Cs2SnCl5Br (space group I4mm)
functional: PET-OMat-S+D3(BJ) (machine-learned potential)
enthalpy of formation: -1.8 eV atom⁻¹

rhombohedral LaNi2Sn (space group R-3m)
functional: vdW-DF-C09
enthalpy of formation: -0.4 eV atom⁻¹

orthorhombic ZrMoW2N2 (space group Amm2)
functional: MACE-MPA-0 (machine-learned potential)
enthalpy of formation: -0.4 eV atom⁻¹

BaZrN2 (space group P4/nmm)
functional: optPBE-vdW
enthalpy of formation: -1.5 eV atom⁻¹

orthorhombic InAlAsP (space group Pmmn)
functional: HSE
remark: doubtful: it includes the strain energy of another functional's geometry
enthalpy of formation: -0.2 eV atom⁻¹

rhombohedral Ge7S2SeTe4 (space group R3m)
functional: SCAN
remark: doubtful: it includes the strain energy of another functional's geometry
enthalpy of formation: -0.1 eV atom⁻¹

Au4Al3 (space group I4/mmm)
functional: r²SCAN+D4
remark: doubtful: it includes the strain energy of another functional's geometry
enthalpy of formation: -0.4 eV atom⁻¹

Tl6AsPO8 (space group P3)
functional: GGA-PBEsol
enthalpy of formation: -1.3 eV atom⁻¹

monoclinic CdHg3Se2STe (space group Cm)
functional: LAK
remark: doubtful: it includes the strain energy of another functional's geometry
enthalpy of formation: -0.2 eV atom⁻¹

HfZrPtTeS5 (space group Cm)
functional: r²SCAN+rVV10
enthalpy of formation: -1.3 eV atom⁻¹

NiAg2Zn3 (space group P4/mmm)
functional: SevenNet-0 (machine-learned potential)
enthalpy of formation: -0.1 eV atom⁻¹

orthorhombic HfMn2Cu2Zn (space group Imm2)
functional: GGA-PBEsol
enthalpy of formation: 0.0 eV atom⁻¹

orthorhombic Hg4MgSe4Te (space group Imm2)
functional: GGA-PBEsol
enthalpy of formation: -0.4 eV atom⁻¹

SrSc2In3 (space group P4/mmm)
functional: TM
remark: doubtful: it includes the strain energy of another functional's geometry
enthalpy of formation: -0.4 eV atom⁻¹

cubic MgSc3O (space group Pm-3m)
functional: MACE-MPA-0 (machine-learned potential)
enthalpy of formation: -1.3 eV atom⁻¹

tetragonal RhCu2Al (space group P4mm)
functional: RPA@r²SCAN
enthalpy of formation: -0.4 eV atom⁻¹